With SCAN, we obtain for B1 scandium nitride (under uniaxial strain of -2.4% in the [110] direction) an energy relative to the unstrained structure of 9.929 meV per atom and a longitudinal stress in uniaxial tension (+) or compression (−) of -11.06 GPa.

Calculations on zinc-blende SiGe (under biaxial strain of -0.8% in the (110) plane) with PET-MAD-S 1.6 (machine-learned potential) yield an energy relative to the unstrained structure of 1.505 meV per atom and a mean in-plane stress (negative in compression) of -1.385 GPa.

With GFN1-xTB (tight binding), we obtain for wurtzite InAs in P63mc (+2% biaxial strain in the (0001) plane) an energy relative to the unstrained structure of 6.033 meV per atom and a mean in-plane stress (negative in compression) of 1.687 GPa.

Calculations on Cd₄S₂SeTe in No. 8 (under biaxial strain of -3% in the (001) plane) with MS2 yield an energy relative to the unstrained structure of 10.96 meV per atom and a mean in-plane stress (negative in compression) of -1.986 GPa.

Calculations on NbTaLi₂O₆ in No. 5 (under biaxial strain of -0.5% in the (100) plane) with DFT-PBEsol yield an energy relative to the unstrained structure of 0.437 meV per atom and a mean in-plane stress (negative in compression) of -0.689 GPa.

Calculations on alpha-quartz SiO2 in P3221 (-2.4% biaxial strain in the (0001) plane) with DFT-PBE yield an energy relative to the unstrained structure of 4.728 meV per atom and a mean in-plane stress (negative in compression) of -2.068 GPa.

Calculations on In₃PAs₂ in No. 119 (under biaxial strain of -1.5% in the (001) plane) with SevenNet-l3i5 (machine-learned potential) yield an energy relative to the unstrained structure of 3.052 meV per atom and a mean in-plane stress (negative in compression) of -1.153 GPa.

Calculations on wurtzite beryllium selenide (under biaxial strain of +3% in the (0001) plane, other dimensions fixed) with DFT (r2SCAN) yield an energy relative to the unstrained structure of 17.97 meV per atom and a mean in-plane stress (negative in compression) of 5.431 GPa.

With SevenNet-l3i5 (machine-learned potential), we obtain for FeMn₃Si₄ in No. 146 (+4.5% shear, axes [0001] and [112̄0]) an energy relative to the unstrained structure of 5.189 meV per atom and a shear stress τ of 3.231 GPa.

Calculations on MoWN₂ in No. 26 (under biaxial strain of -0.8% in the (010) plane) with PET-MAD-S 1.6 (machine-learned potential) yield an energy relative to the unstrained structure of 2.291 meV per atom and a mean in-plane stress (negative in compression) of -4.373 GPa.

With PET-OMat-S (machine-learned potential), we obtain for BiGaNi₆ in No. 25 (under biaxial strain of +1.5% in the (010) plane) an energy relative to the unstrained structure of 2.888 meV per atom and a mean in-plane stress (negative in compression) of 2.681 GPa.

With DFT (LDA), we obtain for Si₃H in No. 164 (under biaxial strain of +1% in the (0001) plane) an energy relative to the unstrained structure of 2.116 meV per atom and a mean in-plane stress (negative in compression) of 1.949 GPa.